Calculations on Co3P4 [C2/m] with r²SCAN yield a net moment of 0.00 μB/atom.
Calculations on Th3O2N2F2 [P-3m1, #164] with vdW-DF3-opt2 yield a net moment of 0.00 μB/atom.
Calculations on LaRhSi3 [I4mm, #107] with r²SCAN yield a net moment of 0.00 μB/atom.
With r²SCAN, we obtain for rock-salt BaO [Fm-3m] a net moment of 0.00 μB/atom.
Calculations on Nb2HSe4 [Pmma] with r²SCAN yield a net moment of 0.12 μB/atom.
Calculations on ThIrGe3 [Cmmm, #65] with r2SCAN+rVV10 yield a net moment of 0.00 μB/atom.
Calculations on Rb4HfO4 [P-1] with r²SCAN yield a net moment of 0.00 μB/atom.
Calculations on Li2PdCl6 [P-1, #2] with r2SCAN+rVV10 yield a net moment of 0.00 μB/atom.
Calculations on rock-salt CaS [Fm-3m] with r²SCAN yield a net moment of 0.00 μB/atom.
With r2SCAN+rVV10, we obtain for half-Heusler HfPtGe a net moment of 0.00 μB/atom.
With r²SCAN, we obtain for CeOs2B2 [I4/mmm, #139] a net moment of 0.00 μB/atom.
With r2SCAN+rVV10, we obtain for YAuBi [F-43m] a net moment of 0.00 μB/atom.